{"formula": "TmCuB5O10", "sg": "Ibam", "xc": "r²SCAN", "Cu local moment (4f moments not included) [μ_B]": 0.71}